DFT results

With B3LYP-D4/C-PCM with no outer waters, we obtain for [TeF6]²⁻(aq) (octahedral, singlet) an E_ZPE of 18.5 kJ mol⁻¹, a Te–L sym. str. harmonic freq. of 475 cm^-1 and a coordination number of Te of 6. With B3LYP-D4/C-PCM with no outer waters, we obtain for the [VO4]³⁻ anion in water (tetrahedral, singlet) an E_ZPE of 27.8 kJ mol⁻¹, a V–L sym. str. harmonic freq. of 819 cm^-1 and a coordination number of V of 4. With B3LYP-D4/C-PCM with no outer waters, we obtain for [TeCl5]− in water (distorted square pyramidal, singlet) an E_ZPE of 12.1 kJ mol⁻¹ and a coordination number of Te of 5. Calculations on [WO3(O2)]²⁻(aq) (roughly trigonal bipyramidal, singlet, ligand bound by 2 O; ligand, in any protonation state: peroxide) with B3LYP-D4/C-PCM with no outer waters yield an E_ZPE of 34.3 kJ mol⁻¹ and a coordination number of W of 5. With B3LYP-D4/C-PCM with no outer waters, we obtain for aqueous [Ag(S2O3)2]³⁻ (linear, singlet, ligand bound by 2 S; ligand, in any protonation state: thiosulfate) an E_ZPE of 74.4 kJ mol⁻¹ and a coordination number of Ag of 2. Calculations on [MoO3(C2H3O2)]− in water (tetrahedral, singlet, ligand bound by 1 carboxyl O; ligand, in any protonation state: acetate) with B3LYP-D4/C-PCM with no outer waters yield an E_ZPE of 154.7 kJ mol⁻¹ and a coordination number of Mo of 4. With B3LYP-D4/C-PCM with no outer waters, we obtain for the [CeF7]³⁻ anion in water (capped octahedral, singlet) an E_ZPE of 23.9 kJ mol⁻¹, a Ce–L sym. str. harmonic freq. of 441 cm^-1 and a coordination number of Ce of 7. With B3LYP-D4/C-PCM with no outer waters, we obtain for [GaF5]²⁻(aq) (trigonal bipyramidal, singlet) an E_ZPE of 22.7 kJ mol⁻¹ and a coordination number of Ga of 5. Calculations on [WO2F4]²⁻(aq) (octahedral, singlet) with B3LYP-D4/C-PCM with no outer waters yield an E_ZPE of 35.2 kJ mol⁻¹ and a coordination number of W of 6. With B3LYP-D4/C-PCM with no outer waters, we obtain for the C5HF6O2⁻ anion in water (singlet; ligand, in any protonation state: hexafluoroacetylacetonate) an E_ZPE of 166.1 kJ mol⁻¹. Calculations on [Co(C6H4O2)2]²⁻(aq) (distorted tetrahedral, quartet, ligand bound by 4 phenolic O; ligand, in any protonation state: catecholate) with B3LYP-D4/C-PCM with no outer waters yield an E_ZPE of 451.1 kJ mol⁻¹ and a coordination number of Co of 4. Calculations on [Zn(C6H4O2)2]²⁻(aq) (distorted tetrahedral, singlet, ligand bound by 4 phenolic O; ligand, in any protonation state: catecholate) with B3LYP-D4/C-PCM with no outer waters yield an E_ZPE of 450.9 kJ mol⁻¹ and a coordination number of Zn of 4.